Simulation summary

According to r2SCAN+rVV10, Cu impurity at the coincidence-matched Mo(110)/bilayer-graphene heterointerface (lowest-energy site, 1 solute per 1.12 nm², 16:22 surface-cell match, 6.2° rotation, graphene strained -0.1% and -2.6%) (remark: an idealized interface, with no sites tried inside the graphene) has a shortest Cu-Mo distance from the solute of 2.57 Å, a shortest Cu-C distance from the solute of 3.23 Å, a Bader charge of the Cu solute of -0.37 e, a Hirshfeld magnetic moment of the Cu solute of 0.00 μB and a Voronoi volume of the Cu solute of 16.7 Å³.